When Ga-site Re (ReGa) in β-Ga₂O₃ in C2/m (6-fold O-coordinated Ga site, mean distance 2.00 Å, total magnetic moment 0 μB for q = +4 and 1 μB for q = +3, metastable configuration for q = +4) is calculated with DFT-r2SCAN (remark: one charge would lose its carrier to a band; such values missed their lab check), the luminescence band width at 0 K for capture of an electron by the defect with charge +4 is 0.51 eV.

We ran ωB97M-V//r2SCAN+rVV10 on HBr on β-Si₃N₄(0001) (6.0 Cl/nm², 6.0 NH/nm²) (molecular adsorption, coverage 0.67 nm⁻²) (remark: not checked against measurements) and found that its energy of adsorption, negative when adsorption is favorable is -0.17 eV.

We ran LC-ωPBE-D3(BJ)/SMD//B3LYP-D4 on HF-mediated In–As bond scission in the InAs model cluster In(OH)₂(H₂O)-AsH₂ in water (plus 6 explicit H2O, etchant conc. 1 M, route beginning with attachment of the incoming group to the metal) (remark: this method missed its lab check; the metal has fewer neighbors than in many solids, so may react far more easily than its film; the metal may hold too few waters; ωB97M-V's barriers on metals are below measured ones) and found that its free energy of activation ΔG_act (25 °C, max. rise from reactants or any prior minimum, even off-path) is 72.8 kJ/mol and its log10 of the reaction rate per bond in 1/s from the Eyring equation at 25 °C with 1 M etchant is 0.0.

We ran r2SCAN+rVV10 on rev-vdW-DF2 geometries on an ordered monolayer of C6H6O (R-OH → RO* + ½ H2, R = phenyl) on pristine (111) facet of Al (areal density 4.15 nm⁻², 2-molecule supercell) (remark: this kind of calculation missed its lab check; such changes were mostly too negative; a thicker slab binds a little more weakly) and found that its work function shift relative to the uncoated surface is -0.26 eV.

When Cl trapped at a vacancy of C in Mo2C in Pbcn (Cl next to 6 Mo, including the vacancy's formation, Cl taken from HCl with release of H2, removed C referred to the pure element) is calculated with r2SCAN+rVV10 on rescaled r2SCAN geometries (remark: not checked against measurements), the dissolution energy neglecting zero-point vibrations is 5.27 eV and the solution energy E_sol with r²SCAN ZPE is 5.28 eV.

We ran ωB97M-V//r2SCAN+rVV10 on the reaction Sc(CF3COO)2* + F* → Sc vacancy + ScF(CF3COO)2(g) at a top Sc atom (originally bonded to 5 F) on ScF₃(100) at its fivefold site (periodic surface cell, 1.62 nm² in area) (remark: not checked against measurements; a state may be metastable; includes a rearrangement of the surface; the vacancy's form may be peculiar to r2SCAN+rVV10) and found that its ΔE_des of the etch product is 6.02 eV.

When the aqueous cleavage of the Sn-O bond of Sn(OH)F2-OSn(OH)3 (a cluster model of SnO2) by OH⁻ (3 further explicit waters, etchant at 1 mol/L, hydrolysis) is calculated with ωB97M-V/SMD//B3LYP-D4 (remark: this method missed its lab check; the metal has fewer neighbors than in many solids, so may react far more easily than its film; the metal may hold too few waters; ωB97M-V's barriers on metals are below measured ones; forms with a further bridge, which can be much lower, were left out), the ΔG‡(25 °C, largest rise from reactants or any earlier minimum) is 53.6 kJ/mol and the log10 of the reaction rate per bond in 1/s from the Eyring equation at 25 °C with 1 M etchant is 3.4.

When the vacancy–Y complex (VO–YZr) in ordered Hf₀.₅Zr₀.₅O₂ in Pc (O site, 1 Hf + 2 Zr neighbours at a mean 2.11 Å, net moment 0 μB at charge +1 and 1 μB at charge 0) is calculated with HISS (remark: such values missed their lab check), the vertical luminescence energy for conduction-band electron capture, initial defect charge +1 is 0.70 eV and the vertical optical transition energy for electron ionization at q = 0 is 3.23 eV.

We ran TASK on r2SCAN geometries on GaAlAs2 (P-4m2) with Si on 6.25% of the As sites (1.4×10²¹ cm⁻³) (ordered alloy, periodic array of neutral dopants, at the undoped r2SCAN lattice, no spin-orbit coupling) (remark: the same calculation in HSE06 missed its lab check) and found that its computed doped-minus-undoped band gap difference using the host-like band edges is -0.103 eV.

When SiMe3(NMe2) adsorbed on bare WC(0001), ending in W (molecular adsorption, coverage 1.14 nm⁻²) is calculated with rev-vdW-DF2 (remark: at best metastable, as a reacted form is lower in r2SCAN+rVV10), the shortest interfacial N-W bond, adsorbate N to substrate W is 2.45 Å.

We ran r2SCAN+rVV10 on initially clean, unterminated 4H-SiC(112̄0) after adsorbing 11.2 nm⁻² of Cl (periodic surface cell, 1.07 nm² in area) (remark: a rebuilt layer, which a real surface needn't reach; from a provisional projection) and found that its average ICOHP of uncleaved silicon–carbon back bonds before the surface is modified (raised surface Si with 2 added Cl attached) is -9.29 eV and its ICOHP_avg of retained Si–C back bonds following the modification step (lifted surface Si coordinated by 2 introduced Cl) is -6.28 eV.

We ran ωB97X-D3(BJ) on the gas-phase silylation reaction MoO₂I₂ + SiHCl₃ → MoO₂(SiCl₃)I + HI and found that its r(H–I) for the bond formed in the second product is 1.61 Å and its Mayer bond order of the second product's new hydrogen–iodine bond is 0.99.

We ran PBEsol on HSE06 geometries on Cd on Ga's site next to Ge on Ga's site in wurtzite GaN in P63mc (charge +1, spin 1/2, about C1 symmetry, nucleus: Ga with 4 N at 1.93 to 1.95 Å, 1.95 Å from the atom with the most spin, the higher in isotropic coupling's size of 2 such) and found that its ⁶⁹Ga quadrupole coupling constant is 9.35 MHz and its site spin magnetisation (Voronoi-cell integration) is -0.001 electrons.

When the wet-etch step in which aqueous HF₂⁻ breaks the Si-Ge bond of the SiGe cluster model Si(GeH₃)(OH)₂-GeH₃ (associative pathway, 4 additional explicit waters, etchant concentration 1 mol/L) is calculated with ωB97M-V/C-PCM//B3LYP-D4 (remark: this method missed its lab check; ωB97M-V's barriers for Ge and SiGe are far above those from measured etch rates), the ΔG‡(25 °C, largest rise from reactants or any earlier minimum) is 38.2 kJ/mol and the log10 of the reaction rate per bond in 1/s from the Eyring equation at 25 °C with 1 M etchant is 6.1.

When Si-site Zn (ZnSi) in O₄SiZr in I4₁/amd is calculated with DFT-HSE06, the luminescence band width at 300 K for capture of an electron by the defect with charge -1 is 0.72 eV.

When Si-rich a-SiN:H (13% H) containing one added Rh atom (charge state +1, averaged over cells) is calculated with DFT-r2SCAN (remark: the glass is a bond-switching model), the total magnetization at the starting point of the migration path is 0.0 μB, the d_min(Rh–X), X = any atom, migration initial state is 1.62 Å and the glass strain energy at the initial minimum of the migration path is 4.06 eV.

We ran DFT-HSE06 on Ge-site P complexed with H in the vicinity of the Ge(001)–GeO₂ interface (distance from interface 1 into the Ge: 3.6 Å) (remark: one site in one model; this method missed its lab check) and found that its one third of the trace of the 73Ge hyperfine tensor A, atom with the most spin, charge state +1 is -63.9 MHz.

We ran DFT-r2SCAN on an O atom (neighbours In at 2.10 Å (which has 5 O), In at 2.15 Å (6 O), In at 2.23 Å (6 O); 1.64 Å from the defect) at an O vacancy holding one H (charge +1; as H on metal; the missing O was bonded to 4 In; nearest metals In at 2.3 Å, In at 2.4 Å, In at 2.5 Å, In at 2.5 Å and In at 3.0 Å) in amorphous In2O3 (remark: not checked against measurements; a learned potential made the glass; without the cell's charged background, about 0.2 eV higher per unit of positive charge; with the core hole its sign may differ) and found that its initial-state O 1s core-level binding energy shift relative to the O average in the defect-free film is -0.02 eV and its O 1s binding energy shift in the initial-state approximation, relative to the same atom without the defect is 0.36 eV.

We ran DFT-PBEsol on S diffusion along the symmetric tilt grain boundary of hcp Ru with boundary plane (101̄1) and tilt axis [12̄10] (remark: the same calculation in r2SCAN missed its lab check) and found that its E(substitutional S) − E(most stable S state there) is 0.00 eV, its energy of the S_Ru–V_Ru pair relative to the most stable S state there is 1.38 eV and its interstitial or interstitialcy S defect energy, with the most stable S state there as zero is 1.23 eV.

When an O vacancy with added H near the interface of amorphous SiO₂ on monolayer MoS₂ (a-SiO₂ side of interface 1, d = 1.8 Å) is calculated with r2SCAN+rVV10 (remark: one site in one model; one charge is only metastable; the passivant doesn't stay bonded at the defect; includes a wider rearrangement of the stack; an unsure charge correction; the same calculation in HSE06 missed its lab check), the Fermi level at the +3/+1 charge-state crossover, relative to the monolayer MoS₂ VBM is -0.87 eV.

We ran DFT-r2SCAN on Sn-site Be (BeSn) in tetragonal rutile O₂Sn (net charge -2, off-centre Be in the optimised geometry) and found that its 6th shortest Be···O contact distance among O atoms adjacent to Be or to its initial position is 2.66 Å and its stretching constant k(Be–O) for the 6th nearest O among atoms neighboring Be or its starting site is -1.5 eV/Å².

We ran DD-PBE0 on HSE06 geometries on Al on Ge's site next to a vacancy of O in rutile GeO2 in P42/mnm (charge 0, spin 1/2, about C2v symmetry, nucleus: O with 3 Ge at 1.87 to 1.91 Å, 1.88 Å from the atom with the most spin, mean of 2 alike) (remark: this charge is never the stable one) and found that its ¹⁷O A_iso is -24.5 MHz, its A_dip(¹⁷O) (A∥ = A_iso + 2A_dip) is -4.17 MHz, its nuclear quadrupole coupling constant of ¹⁷O is 8.31 MHz and its site spin magnetisation (Voronoi-cell integration) is 0.026 electrons.

We ran DFT-r2SCAN on diamond:Tl (Fd-3m host, 1.56% Tl occupancy of the C sites, 2.8×10²¹ dopants per cm³) (neutral dopant in a -43m configuration, repeated periodically, cell clamped at the dopant-free r2SCAN lattice) (remark: not checked against measurements) and found that its interatomic distance from Tl averaged over its first nearest neighbors (1NN) is 1.923 Å, its distance of Tl from the ideal lattice position is 0.00 Å, its total magnetization per dopant atom is 0.99 μB and its ⟨dNN⟩ of the replaced atom in the pure host is 1.541 Å.

We ran DFT-r2SCAN on NiSi₂ (nickel silicide) in Fm3̄m (fluorite structure, uniaxial tension along [110], all other stress components relaxed) and found that its [001] lateral strain at a longitudinal tensile strain of 15% is -6.1 %.